Calculated properties

LaRhC2 in Amm2 by r2SCAN+rVV10 → magnetic moment 0.0 μB per atom
Na3VF6 (sodium hexafluorovanadate(III)) in C2/m by r2SCAN+U (remark: the magnetic order is undecided) → magnetic moment 0.2 μB per atom
Cs3Nb2Br9 in P63/mmc by r2SCAN+rVV10 → magnetic moment 0.0 μB per atom
LiSrIn4 in Cmcm by r2SCAN → magnetic moment 0.0 μB per atom
CaMg5B4 in P-6m2 by r2SCAN → magnetic moment 0.0 μB per atom
α-quartz silicon(IV) oxide in P3221 by PBE0 → magnetic moment 0.0 μB per atom
MgTlBiH in P4/nmm by PBEsol → magnetic moment 0.0 μB per atom
RbVB2O6 in Pmn21 by r2SCAN → magnetic moment 0.0 μB per atom
InSeBr in Pmn21 by r2SCAN+rVV10 → magnetic moment 0.0 μB per atom
NaLi2(N3)3 in R-3c by r2SCAN → magnetic moment 0.0 μB per atom
LuIr2BeB in P4/mmm by r2SCAN → magnetic moment 0.0 μB per atom
InCrBr3 in C2/c by r2SCAN+rVV10 → magnetic moment 0.0 μB per atom
YRhH3 in Cmcm by PBEsol → magnetic moment 0.0 μB per atom
LaPaN2Se in Amm2 by r2SCAN+rVV10 → magnetic moment 0.0 μB per atom
PrPdIn in P-62m by r2SCAN+rVV10 (remark: 4f moments left out) → magnetic moment 0.0 μB per atom
Hg2AuSbF6 in R-3 by r2SCAN → magnetic moment 0.0 μB per atom
BaGe5 in P6/mmm by r2SCAN → magnetic moment 0.0 μB per atom
LaBiSe in I4/mmm by r2SCAN+rVV10 → magnetic moment 0.0 μB per atom
chalcopyrite LiInTe2 in I-42d by r2SCAN → magnetic moment 0.0 μB per atom
LaPd3H in Pm-3m by r2SCAN → magnetic moment 0.0 μB per atom
BaPb4S5 in R-3m by r2SCAN+rVV10 → magnetic moment 0.0 μB per atom
MgPtIr2O6 in Cmmm by r2SCAN → magnetic moment 0.2 μB per atom
Ba2Sn2TeS3 in P1 by r2SCAN → magnetic moment 0.0 μB per atom
ThIrP in I41md by r2SCAN → magnetic moment 0.0 μB per atom
Li2AgFeF6 in R3 by r2SCAN+U → magnetic moment 0.0 μB per atom
Ni3Be2Si3 in R3m by PBEsol → magnetic moment 0.0 μB per atom
ScZn2 in P6/mmm by r2SCAN+rVV10 → magnetic moment 0.0 μB per atom
Ti4O5 in I4/m by r2SCAN+rVV10 → magnetic moment 0.0 μB per atom
HfBO in P-3m1 by r2SCAN+rVV10 → magnetic moment 0.0 μB per atom
BaMoO4 (barium molybdate(VI)) in P3 by r2SCAN → magnetic moment 0.0 μB per atom
NaReN2 in P-6m2 by r2SCAN → magnetic moment 0.0 μB per atom
HfSbTe in P4/nmm by r2SCAN+D4 → magnetic moment 0.0 μB per atom